Calculated properties

The reaction SiMe2(NMe2)2 → SiC6H18N2(H)* (in which the surface's O-H bond parts, with what it took from the surface in brackets; SiMe2(NMe2)2 = bis(dimethylamino)dimethylsilane) on a-MoO<sub>3</sub> surface (4.1 OH nm⁻²) representing the native oxide of molybdenum (1.46 nm² slab cell, gas phase at 10 Pa) was studied in transition-state theory on optB88-vdW//r2SCAN+rVV10 (remark: r2SCAN+rVV10 missed its lab check on sticking probabilities; an electron probably moves on adsorption; no saddle was found; one patch of a glass that a learned potential made; the adsorbed molecule is an ion), where its log10 of the one-way (forward) rate per site in s⁻¹ at 250 °C, with no reverse reaction equals 4.3.
Sb-doped layered hexagonal GaN (4.17% of cation sites, layers held flat) (cell and ions relaxed to zero stress, single Ga<sub>46</sub>Sb<sub>2</sub>N<sub>48</sub> SQS cell) was studied in r²SCAN (remark: not checked against measurements), where its a equals 3.296 Å and its c-axis length equals 4.988 Å.
Within LAK on r2SCAN geometries, an O atom (bonded to 1 In and 2 Ga; 2.88 Å from the defect) at an O vacancy holding one H (charge +1; as H on metal; the missing O was bonded to 1 In and 2 Ga; nearest metals Ga at 1.9 Å, In at 2.5 Å, Ga at 2.9 Å, Ga at 2.9 Å and Ga at 3.3 Å) in amorphous In-Ga-Zn oxide (In:Ga:Zn = 1:4:1) (remark: such values missed their lab check; a learned potential made the glass) is found to have an oxygen-17 quadrupolar coupling C_Q of 4.65 MHz.
Within ωB97M(2)//PBE0-D3(BJ), the gas-phase reaction InH2Et → InH3 + C2H4 (remark: not checked against measurements) is found to have an enthalpy of activation at 298 K (one step) of 146.6 kJ/mol.
An O atom (bonded to 3 In and 1 Zn; 3.62 Å from the defect) at an O vacancy (charge 0; the missing O was bonded to 1 In and 3 Zn; nearest metals In at 1.5 Å, Zn at 2.0 Å, Zn at 2.1 Å, Zn at 2.2 Å and Ga at 3.9 Å) in am-InGaZnO<sub>4</sub> was studied in r²SCAN (remark: such values missed their lab check; a learned potential made the glass), where its oxygen-17 quadrupolar coupling C_Q equals -2.09 MHz and its electric field gradient asymmetry parameter equals 0.48.
Within PBEsol on rescaled r2SCAN geometries, a free-standing wire, 1.64 nm across and running along [100], of CoSi<sub>2</sub> (space group Fm-3m) (90 atoms per unit cell, composition Co<sub>30</sub>Si<sub>60</sub>) (remark: this method missed its lab check on elements' work functions; partly reconstructed from the ideal cut) is found to have a work function Φ of 4.66 eV.
Within r2SCAN+rVV10, one Sb atom on free-standing monolayer 1T-TiS2 with one S vacancy in the upper face (where it lands from above) is found to have a Bader charge of Sb of 0.56 e, an atomic moment of antimony by Hirshfeld analysis of 0.02 Bohr magnetons, a total spin magnetic moment of 2.98 Bohr magnetons, a nearest-neighbor Sb–S distance of 2.52 Å and a nearest-neighbor Sb–Ti distance of 2.80 Å.
Within ωB97M-V//ωB97X-D3(BJ), the gas-phase dissociation Mn(MeCp)(CO)3⁻ → Mn(CO)3⁻ + MeCp (remark: not checked against measurements; the double hybrid and the other functionals disagree; a structure keeps a stray imaginary mode; a ground state's spin is unsure; spin-contaminated; the ion is at best metastable; a dipole-bound anion wouldn't show in this basis) is found to have an energy of dissociation at 0 K of 3.38 eV.
The etch step (*O)2HfF2 + HCl(g) → (*O)HfClF2···*OH (HCl adding across the Hf-O back bond; once the site has reacted with 1 HF; Hf in place of the reacting Si atom; the site also has a dative bond to *OH) on α-cristobalite SiO<sub>2</sub> cut along the (101) plane and hydroxylated to 4.9 Q³ Si–OH groups per nm² (1.63 nm² supercell) was studied in RPBE//r2SCAN+rVV10 (remark: not checked against measurements), where its adsorption energy ΔE<sub>ads</sub> of the unreacted species (more negative = more strongly bound) equals 0.05 eV, its reaction energy ΔE<sub>r</sub> (product relative to isolated reactants) equals -0.05 eV and its reaction energy at the most favourable site found (product relative to separated reactants) equals -0.16 eV.
Within r2SCAN+rVV10, bis(tert-butylimido)bis(dimethylamido)molybdenum adsorbed on a full inhibitor layer of acetylacetone (enol) (bound by Hacac → C5H7O2* + ½ H2; 3.3 per nm²), less one molecule per cell, on Mo(110) (clean surface) (1.54 nm² surface unit cell) is found to have a minimum interatomic distance between H of the adsorbed molecule and Mo of the substrate surface of 2.93 Å, a vertical distance of the precursor's Mo above the undisturbed layer's highest heavy atom of 3.1 Å and a net molecular charge in the adsorbed state (Bader partitioning) of -0.02 e.
Within r2SCAN+rVV10, an Al atom (bonded to 2 C and Cl, and to N of the surface) of intact adsorbed AlMe2Cl on bare AlN(10-10) (coverage 1.08 per nm²) (remark: at best metastable, as a reacted form is lower) is found to have a minimum Al–C bond length of 1.94 Å, a maximum bond distance r<sub>max</sub>(Al–C) of 2.27 Å, an aluminum–chlorine bond length of 2.36 Å, an adsorbate–substrate bond distance d(Al–N) of 1.82 Å and a height along the surface normal, measured from the adsorbate-free slab's topmost heavy atom of 1.8 Å.
H impurity at the fcc Cu Σ9[1-10](111)/(-1-15) asymmetric tilt grain boundary (one solute per 1.00 nm² of boundary area) was studied in r²SCAN (remark: not checked against measurements), where its solute segregation energy at the fracture surface, lowest-energy site of both surfaces, relative to an interstitial site in bulk Cu (negative means attraction to the surface) equals -0.76 eV.
Ga substituting for one Ru atom in the first layer of the Ru(10-10) surface was studied in rev-vdW-DF2 (remark: this method missed its lab check on pure metals), where its E<sub>subst</sub> for Ga replacing Ru, with μ(Ga) = E(GaH<sub>3</sub>, gas) − (3/2)E(H<sub>2</sub>, gas) and μ(Ru) = E(solid Ru) per atom equals -3.21 eV and its segregation energy E<sub>seg</sub> with respect to the same type of site at a depth of 4.6 Å (negative if this site is favoured) equals -1.74 eV.
H2O adsorbed on amorphous Al2O3 with 7.2 OH per nm² (coverage 0.90 per nm², intact) was studied in RPA@PBEsol//r2SCAN+rVV10 (remark: not checked against measurements; one small patch, and a learned potential made the glass; the surface is metastable, as it has a lower form), where its electronic adsorption energy ΔE<sub>ads</sub>, exothermic negative equals -0.69 eV.
an antipolar Pbca Hf<sub>0.5</sub>Zr<sub>0.5</sub>O<sub>2</sub> (100) slab in vacuum (6 cation layers) (indexed using lattice parameters 10.0, 5.2 and 5.1 Å, alternating planes of hafnium and zirconium, uptake of 3 H<sub>2</sub>O per 27 Å² cell on each face) was studied in one-shot HSE06 on r2SCAN+rVV10 orbitals and geometries (remark: not checked against measurements; some molecules are loosely bound and turn easily; sensitive to the arrangement of H; the k-mesh can miss a band edge), where its electron affinity χ referenced to the bulk CBM on the side with the higher vacuum level equals 2.92 eV and its electron affinity from the bulk CBM at the surface with the lower vacuum level equals 1.54 eV.
Within CCSD(T)//ωB97X-D3(BJ), the ionizing collision of an electron with a free TeF molecule yielding Te + F⁺ + 2e (remark: not checked against measurements) is found to have a thermodynamic threshold energy at 0 K of 20.80 eV.